Compound & Space group & System & Theory & Remark & Result \\
\hline
a-HfO$_2$ carrying 6.7 OH nm⁻², 5.0 nm⁻² of which were then replaced by F & - & recoil ejection of HfF from the surface, kick along the outward surface normal applied to HfF as a unit, 3 Hf-O and 2 Hf-F surface bonds, Hf 1.91 Å beneath the topmost atom, 1.19 nm² supercell, T = 0 K & r²SCAN+rVV10 on r²SCAN geometries & not checked against measurements; a learned potential made the glass & frozen-atom removal energy (to take neutral HfF far away with every atom frozen) 20.59 eV \\
α-quartz silicon dioxide & - & N-on-O substitution paired with interstitial F, spin magnetic moments of 0 and 1 μB in charge states 0 and -1, respectively & HISS & - & mass-weighted displacement ΔQ between the charge states (0/-1) 13.49 amu^½ Å; largest displacement of an atom between the charge states (0/-1) 2.73 Å \\
alpha-Al2O3 & R-3c & Hg on Al's site, charge +2, spin 1/2, about C1 symmetry, nucleus: Hg with 6 O at 2.00 to 2.18 Å, part of the defect, 2.18 Å from the atom with the most spin & HSE06 & the isotropic part lacks core polarization & isotropic ¹⁹⁹Hg hyperfine coupling a -1263 MHz; axial ¹⁹⁹Hg hyperfine coupling b (A∥ = a + 2b) 98.7 MHz \\
amorphous oxide with a metal composition of In:Ga:Zn = 10:1:1 & - & O atom (bonded to 3 In and 1 Ga; to 2 In and 1 Ga without the defect; 3.03 Å from the defect) at interstitial H (charge +1; as a hydroxyl; nearest metals Ga at 2.4 Å, In at 2.6 Å, In at 2.8 Å, In at 2.9 Å and Zn at 3.2 Å) & LAK on r²SCAN geometries & such values missed their lab check; a learned potential made the glass; includes a lasting rearrangement of the glass & quadrupole coupling C_Q of ¹⁷O 2.04 MHz \\
N$_2$O* → N$_2$* + O* on Ru(0001) precovered with 2.9 CH$_2$CHCH$_2$/nm² & - & lateral cell area: 1.02 nm² & harmonic transition-state theory on optB88-vdW//rev-vdW-DF2 & the same calculation in rev-vdW-DF2 missed its lab check on clean surfaces' barriers & log10 of the forward rate constant in s⁻¹ (200 °C) 12.2; log10 of the forward rate constant in s⁻¹ (300 °C) 12.4; log10 of the forward rate constant in s⁻¹ (400 °C) 12.6; log10 of the backward rate constant in s⁻¹ (300 °C, per site at unit coverages) -12.5; log10 of the reaction probability per collision from the gas (300 °C, if the layer doesn't block it) 0.0 \\
ZrO$_2$($\bar{1}$11) (monoclinic, clean surface) & - & C atom (bonded to 3 H and C) of intact adsorbed BuSH, adsorption density 0.75 nm⁻² & PBEsol ΔSCF on r²SCAN+rVV10 geometries & not checked against measurements; at best metastable, as a reacted form is lower & core-level C 1s binding-energy shift (relative to C bonded to 3 H and C in gaseous BuSH) -0.97 eV \\
Sb-substituted Si dangling bond back-bonded to two C and one N near the interface between nitrided SiO$_2$ and 4H-SiC(11$\bar{2}$0) & - & 0.7 Å into the 4H-SiC from interface 1 & HSE06 & one site in one model; its depth differs with its charge & net spin moment (charge state -2) 0.00 μB; length of the Sb atom's shortest bond, to N (charge state -2) 2.151 Å; intrinsic atomic orbital (IAO) charge of the Sb atom (charge state -2) 0.25 e \\
initially bare Cu(100), after adsorbing 15.8 F per nm² & - & 1.01 nm² cell & r²SCAN+rVV10 & a rebuilt layer, which a real surface needn't reach; from a provisional projection & mean ICOHP of the intact back bonds to Cu before the modification (surface Cu bonded to 2 F of the added atoms) -0.89 eV; mean ICOHP of the intact back bonds to Cu after the modification (surface Cu bonded to 2 F of the added atoms) -0.77 eV \\
Zn-doped Σ9 (221)[1$\bar{1}$0] symmetric tilt grain boundary in fcc Rh & - & substitutional (Rh replaced), solute loading 2.31 atoms per nm² & LAK + Landauer transport & the same calculation in r2SCAN missed its lab check on pure metals' clean boundaries; may not be converged & specific resistance added to the clean boundary's 0.082 fΩ m²; specific resistance 0.479 fΩ m²; mean electron reflection probability 52.2 %; Landauer conductance per area 1.089 ×10¹⁵ S/m² \\
elementary step CCCH$_2$O* + O* → CCCHO* + OH* on Ir(100) & - & - & optB88-vdW//rev-vdW-DF2 & not checked against measurements & reaction energy (each species adsorbed separately) -0.34 eV \\
amorphous oxide with a metal composition of In:Ga:Zn = 3:2:1 & - & O atom (neighbours Ga at 1.87 Å (which has 4 O), In at 2.08 Å (5 O), Zn at 2.08 Å (5 O), In at 2.20 Å (6 O)), defect-free, melt-quenched sample 8, broadened by 1 eV, energy scale aligned to the experimental peak of ZnO & r²SCAN with half a core hole & such values missed their lab check; a learned potential made the glass & onset of the O K-edge absorption (where the cross-section reaches 0.25 Mb) 532.53 eV; centroid of the O K-edge absorption (over 528 to 548 eV) 539.00 eV; peak energy of the O K-edge absorption (1st of 4 peaks) 534.2 eV; peak energy of the O K-edge absorption (2nd of 4 peaks) 536.2 eV; peak energy of the O K-edge absorption (3rd of 4 peaks) 539.2 eV; peak energy of the O K-edge absorption (4th of 4 peaks) 542.8 eV \\
hexafluorobutadiene adsorbed on fluorinated rutile SnO2(110), with 4.7 terminal F and 4.7 bridging F per nm² & - & non-dissociative adsorption, θ = 0.78 nm⁻² & r²SCAN+rVV10 & the gap nearly closes, so it's sensitive to the cell and method & nonlocal dispersion term of the adsorption energy -0.32 eV \\